Simulation summary

the TmFe4Si2(121) surface in Pnnm was studied in r2SCAN, where its work function equals 4.18 eV.

Within r2SCAN+rVV10, Ag2SiO3 in Pca21 is found to have a density of 6.11 g/cm³, an energy above competing phases of 34 meV/atom and a cohesive energy of 4.86 eV/atom. As measured, Ag2SiO3 (orthorhombic, P212121) has a density of 6070 kg/m³.

Sc2SbTe in P63/mmc was studied in r2SCAN, where its volume equals 25.6 Å³/atom.

Within strained cells' levels (r2SCAN, without spin-orbit coupling), ordered Mg0.2Cd0.8Te in I-4m2 is found to have an electrons' deformation potential of 4.7 eV.